GGA-PBE gives neutral magnesium on the titanium site in normal spinel Mg₂TiO₄ (28-atom cell, from the pure elements) a formation energy E_f of 7.0 eV. PET-OMat-S (machine-learned potential) gives a neutral Na vacancy in NaGa4 in I4/mmm (25-atom cell, Ga-rich) a formation energy E_f of 0.3 eV. LAK predicts that a neutral missing palladium atom in full-Heusler LiPd₂Ge (32-atom cell, from the pure elements) (remark: doubtful: it includes the strain energy of another functional's geometry) has a formation energy E_f of 0.5 eV. GGA-PBE gives a neutral missing germanium atom in Cr₆CdGe in #200 (32-atom cell, from the pure elements) (remark: doubtful: it includes the strain energy of another functional's geometry) a formation energy E_f of 2.8 eV.